DFT results

BaSrTa2O6 [P4/mmm, No. 123], applied [001]–[110] shear of +1.2% | r²SCAN+rVV10 | average DOS within approximately ±0.2 eV of the Fermi level: 0.241 states/eV per atom | strain energy Es: 0.380 meV atom⁻¹ | τ: 0.782 GPa
NaAg3Cl3Br [P4/mmm] | r²SCAN | formation energy per atom: -1.0 eV per atom